Computed values

According to HSE06 hybrid DFT, Ti substituting for Hf complexed with S substituting for O in monoclinic hafnium(IV) oxide (P21/c, #14) (charge -1, spin 1/2, on the O site with 3 Hf at a mean 2.08 Å, about C1 symmetry, nucleus: O with 1 Ti at 2.02 Å and 3 Hf at 2.10 to 2.20 Å, 2.02 Å from the atom with the most spin) has a ¹⁷O isotropic hyperfine coupling constant of 2.26 MHz, a ¹⁷O dipolar hyperfine coupling T (A∥ = a_iso + 2T) of -2.67 MHz, a Voronoi spin population of the atom of 0.023 electrons and a Np↑ − Np↓ in the atom's PAW sphere of 0.005 electrons. According to PBEsol on HSE06 geometries, Y substituting for Al complexed with Ga substituting for Al in α-aluminum(III) oxide (charge +1, spin 1/2, about C1 symmetry, nucleus: O with 2 Al at 1.86 to 1.94 Å, 1 Ga at 1.94 Å and 1 Y at 2.13 Å, 2.32 Å from the atom with the most spin) has a ¹⁷O isotropic hyperfine coupling constant of -21.5 MHz, a ¹⁷O dipolar hyperfine coupling T (A∥ = a_iso + 2T) of -24.5 MHz, a ¹⁷O quadrupolar coupling constant CQ of 2.13 MHz and a Voronoi spin population of the atom of 0.149 electrons.